First-principles data

Formula, System, Method, C-Ga distance at the transition state (a bond that the reaction forms) [Å], H-N distance at the transition state (a bond that the reaction forms) [Å], C-H distance at the transition state (a bond that the reaction breaks) [Å], Lower bound on the transition state's imaginary frequency [cm-1]
adsorbate-free GaN(11-20), "reaction C3H8(g) → CH(CH3)2* + H* (dissociative adsorption; CH(CH3)2 goes to the Ga atom and H to the N atom) at two bonded surface atoms (bare Ga and bare N), calculated in a cell of 1.14 square nanometers", r²SCAN+rVV10, 2.22, 1.34, 1.47, 1595